Calculated properties

According to LAK with a full core hole on r²SCAN geometries, an O atom (neighbours Zn at 1.86 Å (which has 3 O), Zn at 1.93 Å (4 O), In at 2.05 Å (5 O)) in low-density a-InGaZnO4 (ρ = 4.75 g/cm³) (no defects, quench #1, broadening = 1 eV, energy calibrated to expt. ZnO peak) (remark: such values missed their lab check; a learned potential made the glass) has an O K-edge absorption threshold (taken at a cross-section of 0.25 Mb) of 531.41 eV, an O K-edge XAS centroid (528–548 eV) of 538.30 eV, an O K-edge XAS peak position (1st of 3 peaks) of 533.2 eV, a position of the 2nd of 3 oxygen K-edge absorption peaks of 536.0 eV and an O K-edge XANES peak position (peak 3 of 3) of 542.2 eV.